Calculated properties

- orthorhombic silicon(IV) oxide (Fddd), (001) in-plane biaxial strain of +1%, no out-of-plane cell relaxation: PBEsol hole mass (harmonic mean over directions) 2.331 m_e, energy relative to the unstrained cell 1.811 meV/atom, mean in-plane stress, positive in tension 2.472 GPa